DFT results

When SrPbV2O8 (P-3) (on the lattice of SrGeV2O8) is calculated with rSCAN, the calculated direct band gap is 3.152 eV.
We ran PBEsol on Fr$_{2}$NaAlF$_{6}$ (#225) and found that its Poisson's ratio (Hill) is 0.350.
We ran PBEsol on K$_{3}$InI$_{4}$ (#139) (ε_[100] = +1%, uniaxial) and found that its calculated electronic band gap is 2.07 eV.
We ran SOGGA11-X on MnHgCl$_{2}$ (#12) and found that its highest spin magnetic moment among all atomic sites is 4.574 μB.
We ran PBEsol on SrRuIrSe$_{6}$ (#149) and found that its compression modulus is 74 GPa.
When chalcopyrite beryllium silicon nitride (#122) (+0.75% equibiaxial strain in (100)) is calculated with PBEsol, the E$_{strain}$ is 1.092 meV/atom and the mean biaxial stress (tension positive) is 3.019 GPa.
We ran PBEsol on Ta2Nb4Mo3W3 (I4/mmm) and found that its compression modulus is 247 GPa.
When Ni$_{2}$AgCuIn$_{2}$ (#156) (-1% equibiaxial strain in (11$\bar{2}$0)) is calculated with PBEsol, the lowest q = 0 optical phonon frequency ν$_{opt}$ (minus sign if imaginary) is 76.93 cm⁻¹.
When Sr$_{2}$PtH$_{4}$ (#139) is calculated with HSE06, the formation enthalpy is -0.67 eV atom⁻¹.
When Cd5SSe4 (I-4) is calculated with SCAN+rVV10 (remark: doubtful: it includes the strain energy of another functional's geometry), the formation enthalpy is -0.69 eV atom⁻¹.
When CsBi$_{2}$F$_{7}$ (#65) (under an applied pressure of 2.5 GPa) is calculated with HSE06+BSE, the binding energy of the first direct exciton is 1.026 eV, the optical gap (lowest bright exciton) is 3.929 eV and the real part of the complex refractive index at 589 nm with excitonic effects is 1.908.
We ran PET-MAD-S 1.6 (machine-learned potential) on Bi2Se3 (P21/m) (-1.5% biaxial strain in the (100) plane) and found that its E$_{strain}$ is 2.638 meV/atom and its mean biaxial stress (tension positive) is -0.892 GPa.
When PdV$_{2}$O$_{6}$ (#12) is calculated with r2SCAN (remark: doubtful), the directional harmonic mean hole mass ⟨1/m$_{h}$*⟩⁻¹ is 1.796 m0.
We ran MACE-MPA-0 (machine-learned potential) on V$_{5}$Fe (#123) and found that its compression modulus is 202 GPa.
We ran PBEsol+D3(BJ) on PbCd$_{4}$SeTe$_{4}$ (#160) (remark: doubtful: it includes the strain energy of another functional's geometry) and found that its formation enthalpy is -0.22 eV atom⁻¹.
When GaBAs2 (R3m) (+0.5% biaxial strain in the (10-10) plane) is calculated with PBEsol, the mean atomic volume is 18.1 Å3/atom.
When PdNiIn2 (Fm-3m) is calculated with BEEF-vdW, the density of states within about 0.2 eV of the Fermi energy is 0.417 states/eV per atom, the Fermi velocity averaged over the Fermi surface is 8.506 10⁵ m/s, the shear modulus (VRH average) is 28.33 GPa, the Young's modulus E in the Hill approximation is 77.84 GPa, the stiffness matrix element C11 is 121.6 GPa and the stiffness matrix element C12 is 93.26 GPa.
We ran PBEsol on Ba3Sc2ZrO9 (P-3m1) (+4.5% biaxial strain in the (11-20) plane, other dimensions held) and found that its calculated electronic band gap is 0.00 eV.
We ran HSE06 on MgCd$_{4}$O$_{5}$ (#82) and found that its formation enthalpy is -1.34 eV atom⁻¹.
When Ta$_{2}$V$_{2}$CN$_{3}$ (#25) is calculated with PBEsol, the mean atomic volume is 9.7 Å3/atom.
We ran MACE-MPA-0 (machine-learned potential) on Ge$_{6}$S$_{2}$Se$_{3}$Te (#10) and found that its mean atomic volume is 22.5 Å3/atom.
When TiSe$_{2}$Br$_{2}$ (#12) (with the lattice vectors of ZrSe$_{2}$Br$_{2}$) is calculated with evGW@r²SCAN, the calculated direct band gap is 2.587 eV.
When SrCuGe (#109) is calculated with r2SCAN, the density of states within about 0.2 eV of the Fermi energy is 0.448 states/eV per atom.
When InGaAs2 (Cm) (+1.5% biaxial strain in the (001) plane) is calculated with MACE-MPA-0 (machine-learned potential), the mean atomic volume is 27.3 Å3/atom.
When BaMg$_{2}$Au$_{2}$ (#139) is calculated with HSE12s, the density of states within about 0.2 eV of the Fermi energy is 0.424 states/eV per atom, the shear modulus (VRH average) is 19.35 GPa, the Young's modulus E in the Hill approximation is 50.70 GPa, the stiffness matrix element C11 is 66.17 GPa, the stiffness matrix element C12 is 34.25 GPa and the stiffness matrix element C13 is 33.39 GPa.
We ran r2SCAN on TiNbWRu (#47) and found that its a-axis lattice constant is 3.144 Å, its lattice parameter b is 4.433 Å, its unit-cell edge length c is 4.508 Å, its ρ is 11.25 g/cm3 and its mean nearest-neighbour (NN) spacing is 2.718 Å.
When Pt$_{2}$AgZn (#25) is calculated with PBEsol, the formation enthalpy is -0.19 eV atom⁻¹.
We ran HSE06 on Ba$_{3}$SeTe$_{2}$ (#164) (with the lattice vectors of Pb$_{3}$SeTe$_{2}$) and found that its calculated direct band gap is 1.936 eV.
When HgZnSTe (#24) is calculated with r2SCAN, the directional harmonic mean hole mass ⟨1/m$_{h}$*⟩⁻¹ is 0.171 m0.
When Zn$_{3}$HgS$_{2}$Se$_{2}$ (#5) is calculated with HSE06, the directional harmonic mean hole mass ⟨1/m$_{h}$*⟩⁻¹ is 0.316 m0 and the mixing energy relative to Hg$_{2}$SSe and Zn$_{2}$SSe in the I$\bar{4}$2d structure is 6.983 meV/atom.
We ran WC on Mg$_{2}$Rh$_{4}$GaSi (#123) (remark: doubtful: it includes the strain energy of another functional's geometry) and found that its formation enthalpy is -0.75 eV atom⁻¹.
We ran LAK on BN (boron nitride) (#216) (+1.5% [110]/[001] shear strain) and found that its calculated electronic band gap is 5.44 eV. When unstrained BN (zincblende, F-43m) is measured, the band gap is 6.4 eV (300 K, indirect).